## RuCp2 adsorbed on fluorinated monoclinic HfO2(-111), with 18.3 F per nm², adsorbed as the whole molecule, 0.76 per square nanometre
r2SCAN+rVV10 results
remark: the surface is metastable, as it has a lower form
min. nonbonded d(C···Hf), C in adsorbate, Hf in surface: 3.66 Å